First-principles data

MS-B86bl gives HfCuP (P-6m2) a mean atomic volume of 14.6 Å3/atom.
SOGGA11 gives Sn3GeC4 (#38) a mean atomic volume of 15.6 Å3/atom.
HSE06 predicts that Ba2HfS4 (#139) has a mean atomic volume of 27.3 Å3/atom.
r²SCAN predicts that BaAl2ZrO6 (#164) has a mean atomic volume of 12.8 Å3/atom.
vdW-DF2 gives ZrRuCl6 (P31m) a mean atomic volume of 25.5 Å3/atom.
PET-OMAD-S (machine-learned potential) gives Pd9Al2Sn (#164) a mean atomic volume of 14.7 Å3/atom.
GGA-PBEsol predicts that HfHgTe2 (#156) has a mean atomic volume of 31.2 Å3/atom.
PET-OMAD-S+D3(BJ) (machine-learned potential) gives Mg2Zn3O5 (#119) (under an applied pressure of 1.5 GPa) a mean atomic volume of 11.5 Å3/atom.
HISS gives SbSO (#139) (ε_[110] = +1%, uniaxial) a mean atomic volume of 17.2 Å3/atom.
rVV10 gives PtTa2S3Se3 (P3m1) a mean atomic volume of 21.5 Å3/atom.
r²SCAN gives ZnMnO3 (#148) a mean atomic volume of 9.7 Å3/atom.
PET-OMAD-S (machine-learned potential) gives Ru2PtAl3 (Cmmm) (at 3 GPa) a mean atomic volume of 13.2 Å3/atom.